First-principles data

B at the [1-100](11-21) STGB in hcp Ru (tilt axis [1-100], boundary plane (11-21)), most stable site, one solute atom per 0.84 nm² by r2SCAN meta-GGA → smallest B-Ru spacing around the B solute 1.95 Å, Bader charge of solute B -0.04 e, volume of the Voronoi polyhedron around the B solute 8.8 Å^3